Simulation summary

## CdZn7S6Se2 (space group P3m1)
r2SCAN meta-GGA results
lattice constant a: 3.893 Å
lattice constant c: 25.64 Å